First-principles data

Calculations on the Ti-Cu compound TiCu₂ (space group #63) (-0.75% uniaxial strain along [001]) with DFT-PBEsol yield a calculated band-gap energy of 0.00 eV.